Computed values

At the HSE06+D3 level, a two-dimensional (2D) nanosheet of Y2GeCl2 (R-3m) (2 layers thick) shows a calculated smallest direct gap of 1.103 eV. At the HSEsol level, the (100) Rb2SiH5F surface (I4mm) (11.4-Å-thick slab) shows a calculated smallest direct gap of 3.541 eV. According to HSE12, Sn2ZnO3 (Pmn21) has a calculated smallest direct gap of 2.070 eV. According to HSE06, the (10-11) SrCa8Bi6 surface (R-3) (14.8-Å-thick slab) has a calculated smallest direct gap of 0.856 eV. At the HSEsol level, the (100) surface of RbCuO2 (C2/c) (15.9 Å film) shows a calculated smallest direct gap of 2.263 eV. According to HSE03, the (010) Cd2ZnS3 surface (Pmn21) (12.1-Å-thick slab) has a calculated smallest direct gap of 2.476 eV. At the PBEsol level, the (010) InGaAl3P5 surface (Imm2) (7.8-Å-thick slab) shows a calculated smallest direct gap of 1.598 eV. At the PBEsol level, the (010) CuSnSbSe3 surface (P21/m) (6.0-Å-thick slab) shows a calculated smallest direct gap of 0.884 eV. According to HSE06, the (100) MgCd2Hg2Te5 surface (Imm2) (9.2-Å-thick slab) has a calculated smallest direct gap of 1.825 eV. At the HSE06 level, the (11-20) CsRbZn2P2 surface (P-3m1) (4.1-Å-thick slab) shows a calculated smallest direct gap of 1.794 eV. According to HLE16, RbSnCl2I (P-1) has a calculated smallest direct gap of 2.723 eV. At the HSE03 level, the (11-20) MgCd4Se2Te3 surface (R3m) (4.5-Å-thick slab) shows a calculated smallest direct gap of 2.702 eV.